Calculated properties

## Au₃Mg₂ [P3̄m1, #164], neutral V_Mg center, 30-atom simulation cell, Mg-rich chemical potentials
r2SCAN results
ΔE_f: 1.90 eV

## CoPtSi4 [R-3m], neutral Pt interstitial, 24-atom cell, from the pure elements
MACE-MPA-0 (machine-learned potential) results
ΔE_f: 1.88 eV

## Hf₈C₅ [R3̄m, #166], neutral Hᵢ center, 26-atom simulation cell, C-rich chemical potentials
r2SCAN results
ΔE_f: -0.77 eV

## Si₅GeN₈ [Pm, #6], neutral Fᵢ center, 28-atom host supercell, chemical potentials taken from the elemental phases
r2SCAN results
remark: doubtful
ΔE_f: -0.23 eV

## CdZnIn₄O₈ [F4̄3m, #216], neutral Liᵢ center, 28-atom host supercell, chemical potentials taken from the elemental phases
SevenNet-l3i5 (machine-learned potential) results
ΔE_f: -0.68 eV

## HfO2 [Pca21], neutral O vacancy (4-fold site), 24-atom cell, O-rich
PBE results
remark: doubtful
ΔE_f: 6.16 eV

## Ge₅SiN₈ [Pm, #6], neutral V_N center (site 2 of 8), 28-atom host supercell, chemical potentials taken from the elemental phases
PET-OMat-S (machine-learned potential) results
ΔE_f: 2.91 eV

## InGa2N3 [I-4m2], neutral In vacancy, 30-atom cell, from the pure elements
PW91 results
remark: doubtful: it includes the strain energy of another functional's geometry
ΔE_f: 5.49 eV

## C15 ZrW₂, neutral V_Zr center, 24-atom simulation cell, W-rich chemical potentials
BLYP results
remark: doubtful: it includes the strain energy of another functional's geometry
ΔE_f: 4.54 eV

## chalcopyrite ZnGeAs₂, neutral Oᵢ center, 32-atom host supercell, chemical potentials taken from the elemental phases
r²SCAN+D3(BJ) results
remark: doubtful: it includes the strain energy of another functional's geometry
ΔE_f: -1.40 eV

## SnSi₅N₈ [Pm, #6], neutral V_Si center (site 4 of 5), 28-atom host supercell, chemical potentials taken from the elemental phases
PBEsol+D3(BJ) results
remark: doubtful: it includes the strain energy of another functional's geometry
ΔE_f: 10.47 eV

## B1 MgSe, neutral V_Se center, 54-atom simulation cell, Se-rich chemical potentials
r2SCAN results
ΔE_f: 4.49 eV